First-principles data

* NbRh (P2/m, No. 10): r²SCAN density ρ 10.37 g/cm³, formation energy ΔEcp relative to the most competing phases 18 meV/atom, E_coh 6.37 eV/atom, total DOS at the Fermi energy 0.97 per eV per atom
* Ac2ThO4Br2 (I4/mmm, No. 139): HSE06 (remark: relaxed again to a c axis 9% longer than its try's) K_HSE06 29 GPa, HSE06 shear modulus G 23 GPa, elastic modulus E at the HSE06 level 54 GPa
* BaSi(BO3)2 (R-3, No. 148): r²SCAN density ρ 4.26 g/cm³, formation energy ΔEcp relative to the most competing phases 102 meV/atom, E_coh 6.49 eV/atom
* MoSn2 (P6_222, No. 180): r²SCAN formation energy 0.06 eV/atom